Computed values

Task: estimate the HSE result for LiBO2 (I-42d).
Answer: low-frequency dielectric constant 8

Q: What does r²SCAN give for Ba4Ti3O10 (Fmm2)?
A: The low-frequency dielectric constant is 35.